## arsenic-doped ZnTe with a dopant concentration of 10^17.9 cm⁻³, grown at 950 °C and anion share 0.25
Our DFT code (r2SCAN) results
log₁₀ of the hole density in cm⁻³: 18.12
log10 of the compensating charge concentration in cm⁻³: 12.38
log₁₀ solid solubility (cm⁻³): 20.41
supersaturation Δμ: -1.18 eV

## Cs2ZnO2 (space group Ibam)
DFT-PBEsol results
net spin moment: 0.00 μ_B/atom

## (001)-oriented Ca2Zn surface (space group I4/mmm)
DFT-r2SCAN results
energy barrier for dissociative chemisorption of NH3(g) with the chosen functional: 0.24 eV
dissociation barrier of adsorbed NH3 with the functional used in this calculation: 0.89 eV
transition-state energy for NH3 dissociation with the trial's functional: 0.24 eV
ΔE_ads (molecularly adsorbed NH3, this calculation's functional): -0.65 eV
E_ads(dissociated NH3, adjacent fragments, this run's functional): -1.70 eV

## Al2TeSe (space group P3m1)
rev-vdW-DF2 results
E_f: -0.53 eV/atom

## NiIn2 (space group I4/mcm)
DFT-r2SCAN results
density: 8.62 g/cm³
E_hull (compound itself excluded from the hull): 55 meV/atom
cohesive energy of the solid: 3.29 eV/atom
Fermi-level density of states: 0.45 per eV per atom

## (001)-oriented LaPa3As surface (space group I4/mmm)
DFT-r2SCAN results
work function: 2.39 eV

## beryllium-doped BP with a dopant concentration of 10^18.95 cm⁻³, grown at 1100 °C and anion share 0.24
Our DFT code (r2SCAN) results
log₁₀ of the hole density in cm⁻³: 18.77
acceptor ionization energy: 0.0727 eV
log₁₀ solid solubility (cm⁻³): 19.48
supersaturation Δμ: -0.279 eV

## Si: silicon with 1 C and 4 O added, structure 4957ea
DFT-r2SCAN results
energy relative to the starting structure: -0.66 eV

## ThIr2Al3 (space group P6/mmm)
DFT-r2SCAN results
E_f: -0.89 eV/atom

## MoS2 with 25% WS2, doped with 10^18.5 cm⁻³ Nb, grown at 800 °C with anion share 0 and 10^−4 bar of hydrogen, annealed at 675 °C
VASP (PBEsol with hybrid band edges) results
remark: hydrogen from H2 or its compound with the anion, whichever gives it the lower chemical potential; in holes, at the solubility limit
common logarithm of the doping limit per cubic centimetre: 18.41

## (110)-oriented LiHfGe surface (space group P4/nmm)
DFT-PBE results
work function: 3.28 eV

## NiOsIr2 (space group I4/mmm)
DFT-r2SCAN results
E_f: 0.05 eV/atom

## (130)-oriented C49 ZrSi2 surface
r2SCAN+rVV10 results
work function: 4.28 eV
experiment: ZrSi2 (Cmcm): work function = 3.9 eV (approximate mid-value of reported values)

## TiN electrode on 1.8-nm-thick HfO2 and 0.7-nm-thick SiO2 with 1 Al and 2 Zr atoms in the capping plane plus 3 oxygen-plane and 4 contact-plane vacancies
drift-diffusion with the PBEsol/HSE06 barrier results
VT: 0.310 V

## CuScSe2 (space group C2/m)
DFT-r2SCAN results
net spin moment: 0.00 μ_B/atom

## Mg(CN)2 (space group P-43m)
DFT-r2SCAN results
density: 1.07 g/cm³
E_hull (compound itself excluded from the hull): 458 meV/atom
cohesive energy of the solid: 5.45 eV/atom

## CaMg2F6 (space group P-31m)
r2SCAN+U, scaled to measurement results
r²SCAN+U emission energy Eem of Mn²⁺: 2.39 eV

## SrOsO5 (space group P212121)
r2SCAN+rVV10 results
net spin moment: 0.00 μ_B/atom

## Li3CaMnN3 (space group R-3)
DFT-r2SCAN results
maximum atomic magnetic moment μ_max: 1.62 Bohr magnetons
magnetic polarization J: 0.00 T
energy of the lowest non-ferromagnetic order relative to the ferromagnetic state: -93 meV per magnetic atom

## SnGeO3 (space group R-3)
vdW-DF-cx results
calculated smallest direct band-gap energy Eg,dir: 3.02 eV

## Na3VOS3 (space group Cmc21)
DFT-r2SCAN results
density: 2.29 g/cm³
E_hull (compound itself excluded from the hull): -26 meV/atom
cohesive energy of the solid: 4.02 eV/atom

## spinel CdAl2S4
DFT-r2SCAN results
E_f: -1.14 eV/atom

## ordered NbO2Br0.5Cl0.5 (space group Pmn21)
DFT-r2SCAN results
volume: 17.3 Å³/atom

## CsZrF5 (space group C2/c)
DFT-r2SCAN results
net spin moment: 0.00 μ_B/atom

## ATO-type AlPO4 at 345 K and 1 bar, 20% Xe in Kr, emptied to 0.02 bar
VASP (PBE-D3) results
working capacity: 0.505 mmol/g

## NiCu2Zn3 (space group P-3m1)
DFT-r2SCAN results
net spin moment: 0.00 μ_B/atom

## GaN: GaN with 2 N and 2 H added, in charge state +2, structure a0a646
Our DFT code (PBEsol) results
energy relative to the starting structure: 0.11 eV

## (10-10)-oriented hexagonal InGaO3 surface (space group P63/mmc)
band alignment in G0W0 (on r2SCAN's bands) results
quasiparticle ionisation energy (IE) from G_0W_0: 7.69 eV
G0W0 electron affinity of the most stable surface: 4.01 eV

## Sc3TiGeAs3 (space group Pm-3m)
r2SCAN+rVV10 results
E_f: -1.20 eV/atom

## Sr(HSeO3)2 (space group P-1)
r2SCAN+rVV10 results
depth of the hole polaron level: 2.79 eV
self-trapping energy for holes: 1.05 eV

## Lu2O2(SO4) (space group I-42m)
DFT-r2SCAN results
net spin moment: 0.00 μ_B/atom

## C15 HfW2 (space group Fd-3m), (100) surface
DFT-r2SCAN results
work function: 3.99 eV